Simulation summary

Calculations on Sr(PF6)Cl (space group P4/nmm, tetragonal) (gap: G0W0, wavelength: 157, thickness: 500) with r2SCAN yield a calculated Kane energy at the minimum direct band gap of 1.92 eV.